Calculated properties

formula & space group & case & method & remark & calculated band gap [eV] \\
\hline
Cl3 Fe1 Rb1 & P6$_{3}$/mmc & - & DFT (r2SCAN) & doubtful: the gap is so narrow that the bands may be crossed or inverted & 0.1 \\
ordered Si$_{0.5}$Sn$_{0.5}$ & I-4m2 & - & optB86b-vdW & - & 0.0 \\
Bi1 Cl12 Cs4 Ta1 & R-3m & under biaxial strain of +1% in the (0001) plane & PBE0@PBE & - & 3.1 \\
C2 Si1 W1 & P3m1 & under biaxial strain of -1% in the (0001) plane & DFT-PBE & - & 0.0 \\
ordered InP$_{0.5}$As$_{0.5}$ & P3m1 & - & hybrid DFT (HSE06) & - & 0.7 \\
Pt1 S4 Zr1 & P2/m & -4.5% uniaxial strain parallel to [010] & PBE+D3(BJ) & - & 0.7 \\
ordered Mo$_{0.375}$W$_{0.625}$N & C2/m & +2.4% uniaxial strain parallel to [001] & DFT-PBE & - & 0.0 \\
MoReSe4 & - & sheet, +1.6% uniaxial strain in its plane, at right angles to a shortest lattice vector & DFT (r2SCAN) & - & 0.0 \\